First-principles data

With Stillinger-Weber (force field), we obtain for Cd4HgS4Se (space group #160) a c44 of 32.36 GPa, a polycrystalline Poisson's ratio ν (Hill average) of 0.251, a longitudinal sound velocity v_l (polycrystalline) of 4.373 km/s, a polycrystalline shear wave velocity of 2.520 km/s and a θ_D from the mean sound velocity of 283.2 K. Calculations on Zr2NbC2N (space group #164) with PET-OMAD-S (machine-learned potential) yield a c44 of 182.9 GPa, a polycrystalline Poisson's ratio ν (Hill average) of 0.238, a longitudinal sound velocity v_l (polycrystalline) of 7.795 km/s, a polycrystalline shear wave velocity of 4.573 km/s and a θ_D from the mean sound velocity of 662.7 K. Calculations on RhScAl2S6 (space group #148) with PET-OMat-S (machine-learned potential) yield a c44 of 49.87 GPa, a maximum phonon frequency at Γ (simulation cell) of 370.9 cm⁻¹, an enthalpy of mixing ΔH_mix from the R-3 end members RhAl3S6 and RhSc3S6 of 27.24 meV/atom, a polycrystalline Poisson's ratio ν (Hill average) of 0.249, a longitudinal sound velocity v_l (polycrystalline) of 6.359 km/s and a polycrystalline shear wave velocity of 3.675 km/s. With SevenNet-l3i5 (machine-learned potential), we obtain for Sc3TiBi2P2 (space group P3m1) a c44 of 44.02 GPa, a polycrystalline Poisson's ratio ν (Hill average) of 0.327, a longitudinal sound velocity v_l (polycrystalline) of 4.399 km/s, a polycrystalline shear wave velocity of 2.229 km/s and a θ_D from the mean sound velocity of 266.1 K.